According to DFT (PBEsol), an interstitial O atom at the Ru(0001)/CoSi2(111) coincidence interface with Si termination on the CoSi2 side (interfacial solute density of one atom per 0.86 nm², 7:13 surface cells in coincidence at 5.2°, ruthenium layer strained by 2% and 2%) (remark: the same calculation in r2SCAN missed its lab check; an idealized interface, with no sites tried inside the Ru; the conductor would break within itself first) has a ΔW_sep per solute atom (Rice-Wang), solute on the CoSi2 fracture surface, negative for embrittlement of -0.85 eV. At the r2SCAN meta-GGA level, phosphorus at the coincidence-lattice interface of molybdenum (110) with the (0001) face of β-phase Si3N4 (area per solute 1.05 nm², supercell with 15:2 surface cells, rotation angle 19.5°, in-plane strains in Si3N4 of 3.6% and 1.5%) (remark: this method missed its lab check; an idealized interface, with no sites tried inside the Si3N4; the fracture surfaces are metastable; includes a transfer of charge that parted faces wouldn't have) shows a ΔW_sep per solute atom (Rice-Wang), solute on the Si3N4 fracture surface, negative for embrittlement of 0.55 eV and a W_sep(segregated) − W_sep(clean) per unit area, solute on the Si3N4 fracture surface of 0.08 J m-2. According to DFT (PBEsol), Al-segregated Cu(111)/Ti(0001) coincidence interface (interfacial solute density of one atom per 0.66 nm², 4:3 surface cells in coincidence at 30°, titanium layer strained by -0.6% and -0.6%) (remark: the same calculation in r2SCAN missed its lab check; an idealized interface, with no sites tried inside the Ti; the conductor would break within itself first) has an effect of solute on work of separation, per solute atom, Rice-Wang (positive = cohesion-enhancing, negative = embrittling), Ti-side fracture surface carrying the solute of 0.75 eV. At the r2SCAN meta-GGA level, Cl at the Σ7 (321)[-111] symmetric tilt grain boundary in fcc Cu (one solute atom per 0.96 nm²) (remark: only its sign was checked against measurements) shows a solute-induced change in the work of separation per solute atom in the Rice-Wang model, solute staying where cleavage leaves it (negative = embrittling) of -2.59 eV and a segregation-induced change in ideal work of fracture per unit area, solute staying at its as-cleaved site of -0.43 J m-2. At the RPBE level, tungsten impurity at the CSL Σ3 (112)[1-10] symmetric tilt boundary in face-centred cubic iridium (0.72 nm² per solute atom) (remark: only its sign in r2SCAN was checked against measurements) shows a change in Griffith work of interfacial separation per solute atom (Rice-Wang, negative if embrittling), solute at the energetically preferred site on either fracture surface of -0.26 eV. At the r2SCAN meta-GGA level, the H interstitial at the coincidence-lattice interface between NiAl(110) and Ru(0001) (interfacial solute density of one atom per 0.93 nm², 8:15 surface cells in coincidence at 30°, ruthenium layer strained by -0.2% and -2.2%) (remark: this method missed its lab check; an idealized interface, with no sites tried inside the Ru; the conductor would break within itself first) shows a ΔW_sep per solute atom (Rice-Wang), solute on the NiAl fracture surface, negative for embrittlement of -0.58 eV and a W_sep(segregated) − W_sep(clean) per unit area, solute on the NiAl fracture surface of -0.10 J m-2. According to DFT (PBEsol), Mn_W substitutional defect at the coincidence-site interface of tetragonal-phase WSi2(110) and Ti-terminated TiN(111) (area per solute 0.71 nm², supercell with 4:9 surface cells, rotation angle 0.2°, in-plane strains in TiN of 1.2% and 0.4%) (remark: the same calculation in r2SCAN missed its lab check; an idealized interface, with no sites tried inside the TiN; the conductor would break within itself first) has a ΔW_sep per solute atom (Rice-Wang), solute on the TiN fracture surface, negative for embrittlement of 2.52 eV. At the RPBE level, interstitial F at the Σ3 (112)[1-10] symmetric tilt grain boundary in CsCl-type RhAl (one solute atom per 0.87 nm²) (remark: not checked against measurements) shows a change in Griffith work of interfacial separation per solute atom (Rice-Wang, negative if embrittling), solute at the energetically preferred site on either fracture surface of -3.66 eV. According to r2SCAN meta-GGA, Zn at the Σ3 (111)[1-10] symmetric tilt grain boundary in bcc Mo (one solute atom per 0.69 nm²) (remark: only its sign was checked against measurements) has a change in Griffith work of interfacial separation per solute atom (Rice-Wang, negative if embrittling), solute at the energetically preferred site on either fracture surface of -0.77 eV and a change in the Griffith work of interfacial separation due to the solute (most stable site on either fracture surface) of -0.18 J m-2. According to r2SCAN meta-GGA, Cl substituting for Ni at the coincidence interface of Si-terminated NiSi2(111) with Ti-terminated TiN(111) (area per solute 0.88 nm², supercell with 7:12 surface cells, rotation angle 10.9°, in-plane strains in TiN of -2.8% and -2.8%) (remark: this method missed its lab check; an idealized interface, with no sites tried inside the TiN; the conductor would break within itself first) has a ΔW_sep per solute atom (Rice-Wang), solute on the TiN fracture surface, negative for embrittlement of -4.01 eV and a W_sep(segregated) − W_sep(clean) per unit area, solute on the TiN fracture surface of -0.73 J m-2. At the RPBE level, B substituting for Si at the coincidence interface of tetragonal MoSi2(110) with β-Si3N4(0001) (area per solute 0.53 nm², supercell with 3:1 surface cells, rotation angle 29.9°, in-plane strains in Si3N4 of 3.1% and 2.8%) (remark: the same calculation in r2SCAN missed its lab check; an idealized interface, with no sites tried inside the Si3N4; the fracture surfaces are metastable) shows a ΔW_sep per solute atom (Rice-Wang), solute on the MoSi2 fracture surface, negative for embrittlement of 0.43 eV. According to r2SCAN meta-GGA, Ru_Al at the Σ5 (310)[001] STGB of CsCl-type NiAl (0.78 nm² per solute atom) (remark: not checked against measurements; the host has moments that may be an artifact) has a change in Griffith work of interfacial separation per solute atom (Rice-Wang, negative if embrittling), solute at the energetically preferred site on either fracture surface of 0.29 eV, a change in the Griffith work of interfacial separation due to the solute (most stable site on either fracture surface) of 0.06 J m-2 and a free-surface segregation energy ΔE_seg^FS in NiAl, relative to the solute on a substitutional bulk site, for the most stable site on either fracture surface (negative = segregation favored) of -0.35 eV. According to RPBE, S substituting for Al at the Σ5 (310)[001] symmetric tilt grain boundary in CsCl-type IrAl (one solute atom per 0.85 nm²) (remark: not checked against measurements) has a change in Griffith work of interfacial separation per solute atom (Rice-Wang, negative if embrittling), solute at the energetically preferred site on either fracture surface of -1.61 eV. At the DFT (PBEsol) level, C impurity at the (10-12) symmetric tilt boundary with [1-210] tilt axis in hexagonal close-packed Ru (0.69 nm² per solute atom) (remark: only its sign in r2SCAN was checked against measurements) shows a change in Griffith work of interfacial separation per solute atom (Rice-Wang, negative if embrittling), solute at the energetically preferred site on either fracture surface of -1.04 eV. At the RPBE level, Ge at the Cu(111)/TiN(111) coincidence interface with N-terminated TiN (area per solute 0.66 nm², supercell with 4:3 surface cells, rotation angle 30°, in-plane strains in TiN of -2.4% and -2.4%) (remark: the same calculation in r2SCAN missed its lab check; an idealized interface, with no sites tried inside the TiN) shows a ΔW_sep per solute atom (Rice-Wang), solute on the TiN fracture surface, negative for embrittlement of -1.39 eV. At the RPBE level, S substituting for Mo at the (112)[1-10] symmetric tilt grain boundary in C11b MoSi2 (one solute atom per 0.82 nm²) (remark: not checked against measurements) shows a change in Griffith work of interfacial separation per solute atom (Rice-Wang, negative if embrittling), solute at the energetically preferred site on either fracture surface of -3.01 eV. At the RPBE level, N at the Σ5 (310)[001] symmetric tilt grain boundary in fcc Rh (one solute atom per 0.91 nm²) (remark: only its sign in r2SCAN was checked against measurements) shows a change in Griffith work of interfacial separation per solute atom (Rice-Wang, negative if embrittling), solute at the energetically preferred site on either fracture surface of -1.16 eV. According to DFT (PBEsol), W at the Mo/TiN coincidence phase boundary, (110) plane of Mo against the N-terminated (111) plane of TiN (area per solute 0.98 nm², supercell with 14:13 surface cells, rotation angle 0.8°, in-plane strains in TiN of 0.2% and -2.7%) (remark: the same calculation in r2SCAN missed its lab check; an idealized interface, with no sites tried inside the TiN; the fracture surfaces are metastable) has a ΔW_sep per solute atom (Rice-Wang), solute on the TiN fracture surface, negative for embrittlement of -1.25 eV. At the DFT (PBEsol) level, silicon at the Σ9 (114)[1-10] symmetric tilt grain boundary in bcc tungsten (0.85 nm² per solute atom) (remark: only its sign in r2SCAN was checked against measurements) shows a change in Griffith work of interfacial separation per solute atom (Rice-Wang, negative if embrittling), solute at the energetically preferred site on either fracture surface of -1.01 eV. At the RPBE level, interstitial O at the coincidence interface of Si-terminated CoSi2(111) with β-Si3N4(0001) (area per solute 0.49 nm², supercell with 4:1 surface cells, rotation angle 0°, in-plane strains in Si3N4 of -1.2% and -1.2%) (remark: the same calculation in r2SCAN missed its lab check; an idealized interface, with no sites tried inside the Si3N4; the fracture surfaces are metastable; includes a transfer of charge that parted faces wouldn't have) shows a ΔW_sep per solute atom (Rice-Wang), solute on the Si3N4 fracture surface, negative for embrittlement of 1.91 eV. At the r2SCAN meta-GGA level, In at the Cu(111)/Ta2N(0001) coincidence interface (trigonal Ta2N, Ta-terminated) (area per solute 0.72 nm², supercell with 13:9 surface cells, rotation angle 13.9°, in-plane strains in Ta2N of -1.2% and -1.2%) (remark: this method missed its lab check; an idealized interface, with no sites tried inside the Ta2N; the conductor would break within itself first) shows a ΔW_sep per solute atom (Rice-Wang), solute on the Ta2N fracture surface, negative for embrittlement of -0.81 eV and a W_sep(segregated) − W_sep(clean) per unit area, solute on the Ta2N fracture surface of -0.18 J m-2. According to r2SCAN meta-GGA, interstitial F at the Σ5 (310)[001] symmetric tilt grain boundary in θ-CuAl2 (0.91 nm² per solute atom) (remark: not checked against measurements) has a solute-induced change in the work of separation per solute atom in the Rice-Wang model, solute staying where cleavage leaves it (negative = embrittling) of -1.40 eV, a segregation-induced change in ideal work of fracture per unit area, solute staying at its as-cleaved site of -0.25 J m-2 and an E_seg^FS of an interstitial solute from bulk CuAl2, solute kept at its as-cleaved position (negative = bound) of -1.51 eV. At the r2SCAN+rVV10 level, the Rh(111)/double-layer graphene coincidence interface containing O (area per solute 0.81 nm², commensurate at 13:16 surface cells, twist angle of 13.9°, in-plane strains of -1.6% and -1.6% in the graphene) (remark: the same calculation in r2SCAN missed its lab check; an idealized interface, with no sites tried inside the graphene; the host has moments that may be an artifact) shows a segregation-induced change in the ideal work of separation per solute atom left on the graphene side (Rice-Wang, negative = embrittling) of 2.99 eV and a change in the work of separation per area (solute on the graphene fracture surface) of 0.59 J/m². At the DFT (PBEsol) level, C_i at the CoSi2(111)/3C-SiC(111) CSL interface (both surfaces Si-terminated) (area per solute 1.10 nm², supercell with 9:13 surface cells, rotation angle 13.9°, in-plane strains in SiC of 1.5% and 1.5%) (remark: the same calculation in r2SCAN missed its lab check; an idealized interface, with no sites tried inside the SiC) shows a ΔW_sep per solute atom (Rice-Wang), solute on the CoSi2 fracture surface, negative for embrittlement of 1.08 eV.